DFT results

rev-vdW-DF2 gives Ge2VSbTe5 (P3m1, no. 156) (-2.25% biaxial (0001) strain at constant perpendicular cell length) a net moment of 0.2 μB per atom.
DFT (r2SCAN) gives NiAg (R-3m, no. 166) (at a pressure of 1.5 GPa) a net moment of 0.2 μB per atom.
DFT (LDA) predicts that CrPCl (P-6m2, no. 187) has a net moment of 0.7 μB per atom.
DFT-PBEsol predicts that CaRu2HfO6 (R32) has a net moment of 0.2 μB per atom.
DFT-PBE predicts that rocksalt manganese(II) oxide (remark: not the ground state) has a net moment of 2.4 μB per atom.
rev-vdW-DF2 gives Heusler Ni2MnGe (at a pressure of 3 GPa) a net moment of 0.9 μB per atom.
DFT-PBEsol gives Fe2PtPd (Pmm2, no. 25) (lattice fixed to that of Fe2PtNi) a net moment of 1.5 μB per atom.
DFT-PBE gives Mn5Pt3Ni2 (P4/mmm) a net moment of 2.1 μB per atom.
DFT-PBEsol gives Li2FeCuO4 (I-4m2) a net moment of 0.5 μB per atom.
WC gives Fe5Co3Pt2 (P4/mmm, no. 123) a net moment of 1.9 μB per atom.
WC predicts that CoPtFe2 (P2/m, no. 10) has a net moment of 1.8 μB per atom.
DFT (LDA) gives MnNi2Si (Pm-3m, no. 221) (remark: not the ground state) a net moment of 0.9 μB per atom.